First-principles data

crystal; space group; functional; result
tetragonal CdZnGe2P4; I-4; r2SCAN meta-GGA; "field gradient Vzz (Cd) 2.25 ×10²¹ V/m²; field gradient's asymmetry (Cd) 0.00; field gradient Vzz (Zn) 2.00 ×10²¹ V/m²; field gradient's asymmetry (Zn) 0.00; quadrupole coupling size (Zn) 5.91 MHz; highest NQR line (Zn) 1.77 MHz"
orthorhombic RbGdCdS3; Cmcm; r2SCAN+rVV10; "field gradient Vzz (Rb) 1.67 ×10²¹ V/m²; field gradient's asymmetry (Rb) 0.69; quadrupole coupling size (Rb) 5.39 MHz; highest NQR line (Rb) 2.90 MHz; field gradient Vzz (Gd) 8.83 ×10²¹ V/m²; field gradient's asymmetry (Gd) 0.69"
hexagonal Sc3Rh2Ga3Ge; P-62m; r2SCAN meta-GGA; "field gradient Vzz (Ga) -9.27 ×10²¹ V/m²; field gradient's asymmetry (Ga) 0.71; quadrupole coupling size (Ga) 38.3 MHz; highest NQR line (Ga) 20.7 MHz; field gradient Vzz (Ge) 1.75 ×10²¹ V/m²; field gradient's asymmetry (Ge) 0.00"
monoclinic Ba2GaSi; P21/m; r2SCAN meta-GGA; "field gradient Vzz (Ga) 3.64 ×10²¹ V/m²; field gradient's asymmetry (Ga) 0.83; quadrupole coupling size (Ga) 15.1 MHz; highest NQR line (Ga) 8.35 MHz; field gradient Vzz (Si) -1.59 ×10²¹ V/m²; field gradient's asymmetry (Si) 0.86"
orthorhombic CsCu2Cl3; Cmcm; r2SCAN+rVV10; "field gradient Vzz (Cs) 5.93 ×10²¹ V/m²; field gradient's asymmetry (Cs) 0.29; quadrupole coupling size (Cs) 0.492 MHz; highest NQR line (Cs) 0.105 MHz; field gradient Vzz (Cu) -3.19 ×10²¹ V/m²; field gradient's asymmetry (Cu) 0.96"
monoclinic LiAgPdF5; C2/c; r2SCAN meta-GGA; "field gradient Vzz (Li) 0.044 ×10²¹ V/m²; field gradient's asymmetry (Li) 0.95; quadrupole coupling size (Li) 0.042 MHz; highest NQR line (Li) 0.024 MHz; field gradient Vzz (Ag) 9.85 ×10²¹ V/m²; field gradient's asymmetry (Ag) 0.34"
tetragonal Y8Ge5Sb; I-4; r2SCAN meta-GGA; "field gradient Vzz (Sb) 8.68 ×10²¹ V/m²; field gradient's asymmetry (Sb) 0.00; quadrupole coupling size (Sb) 114 MHz; highest NQR line (Sb) 34.2 MHz"
PaPtCu; P63/mmc; r2SCAN meta-GGA; "field gradient Vzz (Cu) 9.20 ×10²¹ V/m²; field gradient's asymmetry (Cu) 0.00; quadrupole coupling size (Cu) 49.0 MHz; highest NQR line (Cu) 24.5 MHz"